compound	case	method	remark	result
decomposition CH₃O* → HCHO* + H* over Si-terminated PtSi(011), indexed with b < a < c	-	optB88-vdW//rev-vdW-DF2	the same calculation in rev-vdW-DF2 missed its lab check	activation barrier from the adsorbed reactant 1.41 eV
dissociation of adsorbed Al(C2H5)Cl2 into adsorbed AlCl2 and C2H5 on the Al-terminated RuAl(100) surface	-	r2SCAN+rVV10//rev-vdW-DF2	the same calculation in rev-vdW-DF2 missed its lab check	activation barrier from the adsorbed reactant 1.28 eV; energy of the transition state relative to the gas-phase reactant -1.10 eV
breakdown of Al(CH₃)₃Br already adsorbed on tungsten (110) into Al(CH₃)₂Br* and CH₃*	-	RPBE//rev-vdW-DF2	a bond is so stretched that an adsorbate may be little more than its pieces; a reactant or product has no intact minimum	activation barrier from the adsorbed reactant 0.03 eV
reaction Ir(EtCp)(cod)* → Ir(cyclo[CCH2CH2CHCHCH2CH2CH])(EtCp)* + H* on Ir(111) precovered with 5.0 O per nm²	1.61 nm² cell, cod: 1,5-cyclooctadiene	rev-vdW-DF2	this method missed its lab check on clean surfaces' barriers; the barrier may be too high, as the path starts above the reactants' lowest state	activation barrier from the adsorbed reactant 0.97 eV; energy of the transition state less that on the clean surface, both relative to the gas 0.28 eV
reaction Ru(PhEt)(chd)* → Ru(chd)* + PhEt* on Ru(0001) precovered with 5.0 H per nm²	1.59 nm² cell, PhEt: ethylbenzene, chd: 1,3-cyclohexadiene	rev-vdW-DF2	this method missed its lab check on clean surfaces' barriers; the search may have missed a lower arrangement of the layer; the path may rise further; only an estimate, as no saddle converged	activation barrier from the adsorbed reactant 0.98 eV
the reaction CCHCHCHC* → CCHCHCC* + H* on Mo(110)	-	rev-vdW-DF2	this method missed its lab check	activation barrier from the adsorbed reactant 0.60 eV
the reaction C2H2* → 2 CH* on Mo/N-terminated β-Mo2N(001)	-	RPBE//rev-vdW-DF2	-	activation barrier from the adsorbed reactant 1.45 eV; energy of the transition state relative to the gas-phase reactant -0.46 eV
dissociation step CHCHCCH(a) → CHCCH(a) + CH(a) on the Si-terminated (101̄1) slab of hexagonal MoSi₂	-	optB88-vdW//rev-vdW-DF2	the same calculation in rev-vdW-DF2 missed its lab check	activation barrier from the adsorbed reactant 1.57 eV
*Al(C₂H₅)F → *Al(C₂H₅) + *F on Al₃Ti(110) (Al-terminated)	-	rev-vdW-DF2	this method missed its lab check	activation barrier from the adsorbed reactant 0.51 eV
the reaction NH2* → NH* + H* on Si-terminated IrSi(011) (axes b < a < c)	-	RPBE//rev-vdW-DF2	-	activation barrier from the adsorbed reactant 1.81 eV
elementary step CH₃C(CH)N* → CH₃CCH* + N* at the Co/Si-terminated (100) surface of CoSi	-	optB88-vdW//rev-vdW-DF2	the same calculation in rev-vdW-DF2 missed its lab check	activation barrier from the adsorbed reactant 1.51 eV
reaction Al(CH3)2(Cp)* → Al(CH3)2* + (Cp)* on Al-terminated γ-TiAl(110)	-	RPBE//rev-vdW-DF2	only an estimate, as no saddle converged; further bonds break past the saddle; the reactant is unbound in this method, so this means little	activation barrier from the adsorbed reactant 0.38 eV
reaction RhCp(CO)2* → RhCp(CO)* + CO* on Rh(211)	-	RPBE//rev-vdW-DF2	a bond is so stretched that an adsorbate may be little more than its pieces; a lower path, on which other bonds change too, may exist; the barrier may be far too high, as the path may not begin at the reactant's lowest pose; it probably has a faster way to split	activation barrier from the adsorbed reactant 0.89 eV
conversion of adsorbed Ti(NH₃)I₂ to adsorbed Ti(NH₂)(HI)I on the N/Ti-terminated TiN(100) surface	-	RPBE//rev-vdW-DF2	only an estimate, as no saddle converged	activation barrier from the adsorbed reactant 1.32 eV
dissociation step *C₂H₅ → *CH₃ + *CH₂ on the Al-terminated (001) facet of theta-phase CuAl₂	-	r2SCAN+rVV10//rev-vdW-DF2	the same calculation in rev-vdW-DF2 missed its lab check	activation barrier from the adsorbed reactant 1.64 eV
decomposition of adsorbed Ta(NH₃)F₄ to adsorbed Ta(NH₂)F₄ and adsorbed H on the nitrogen-terminated (101̄1) face of ε-TaN	-	RPBE//rev-vdW-DF2	-	activation barrier from the adsorbed reactant 1.26 eV
AlHCl(ads) → AlH(ads) + Cl(ads) on the Ni(111) surface	-	r2SCAN+rVV10//rev-vdW-DF2	the same calculation in rev-vdW-DF2 missed its lab check	activation barrier from the adsorbed reactant 0.04 eV
the reaction CH3CH(CH2)CH3* → CH3C(CH2)CH3* + H* on Al/Ir-terminated IrAl(110)	-	optB88-vdW//rev-vdW-DF2	the same calculation in rev-vdW-DF2 missed its lab check	activation barrier from the adsorbed reactant 0.55 eV
*CH₃CH(CH₃)NCHCNCH(CH₃)CH₃ → *CH₃CH(CH₃)NCHCNC(CH₃)CH₃ + *H on NiSi₂(111) (Si-terminated)	-	rev-vdW-DF2	this method missed its lab check	activation barrier from the adsorbed reactant 0.66 eV
surface reaction BOC(CH₃)(CHC(CH₃)(O))(ads) → acac(ads) + B(ads) on Co(0001)	acac: acetylacetonate	optB88-vdW//rev-vdW-DF2	the same calculation in rev-vdW-DF2 missed its lab check; only an estimate, as no saddle converged	activation barrier from the adsorbed reactant 1.80 eV
Co(CH₃N(CH₂)CH₂CH₂N(CH₃)CH₃)* → Co* + CH₃N(CH₂)CH₂CH₂N(CH₃)CH₃* on CoAl(110) (mixed Al/Co termination)	-	RPBE//rev-vdW-DF2	the program warned about an electronic state; DFT didn't follow the whole path; the saddle is mainly another motion than the bond's breaking	activation barrier from the adsorbed reactant 1.30 eV
decomposition of HCN* into CN* and H* over Si/Ti-terminated TiSi₂(131) in the C54 phase (lattice constants ordered a < b < c)	-	r2SCAN+rVV10//rev-vdW-DF2	the same calculation in rev-vdW-DF2 missed its lab check; the surface itself rearranges	activation barrier from the adsorbed reactant 0.75 eV
SiHN(C(CH₃)(NCH₃))(CH₃)* → Me-amd* + SiH* on Ni-terminated δ-Ni₂Si(100) (b < a < c)	Me-amd: N,N'-dimethylacetamidinate	r2SCAN+rVV10//rev-vdW-DF2	the same calculation in rev-vdW-DF2 missed its lab check	activation barrier from the adsorbed reactant 0.86 eV
Al/Rh-terminated RhAl(110): Al(Me-amd)(CH₃)₂* -> Al(CH₃)₂* + Me-amd*	Me-amd: N,N'-dimethylacetamidinate	RPBE//rev-vdW-DF2	only an estimate, as no saddle converged; the reactant is unbound in this method, so this means little	activation barrier from the adsorbed reactant 0.22 eV
the reaction CH3NH2* → CH3* + NH2* on Al-terminated Al3Ta(110)	-	r2SCAN+rVV10//rev-vdW-DF2	the same calculation in rev-vdW-DF2 missed its lab check	activation barrier from the adsorbed reactant 1.88 eV; energy of the transition state relative to the gas-phase reactant 0.69 eV
SiBr₃N(CH₃)₂(a) → SiBr₂N(CH₃)₂(a) + Br(a) on the Si-terminated (112) face of the tetragonal polymorph of WSi₂	-	optB88-vdW//rev-vdW-DF2	the same calculation in rev-vdW-DF2 missed its lab check	activation barrier from the adsorbed reactant 0.58 eV; energy of the transition state relative to the gas-phase reactant -0.54 eV
the reaction Cu(acac)* → Cu* + acac* on Cu(111)	acac: acetylacetonate	rev-vdW-DF2	this method missed its lab check	activation barrier from the adsorbed reactant 0.67 eV
the reaction SiH* → H* + Si* on Si-terminated NbSi2(10-12)	-	RPBE//rev-vdW-DF2	-	activation barrier from the adsorbed reactant 0.77 eV
SiH₃SiH₂SiH₂* → SiH₃SiH₂* + SiH₂* on the Sc/Si-terminated ScSi(010) surface (lattice parameters c < a < b)	-	RPBE//rev-vdW-DF2	the program warned about an electronic state	activation barrier from the adsorbed reactant 0.85 eV
reaction Al(C2H5)3* → Al(C2H5)2* + C2H5* on Al/Ni-terminated NiAl(110) precovered with 6.4 CO per nm²	0.94 nm² surface supercell	rev-vdW-DF2	this method missed its lab check on clean surfaces' barriers; the saddle has no imaginary mode on a rigid slab	activation barrier from the adsorbed reactant 0.27 eV; energy of the transition state relative to the gas-phase reactant -0.50 eV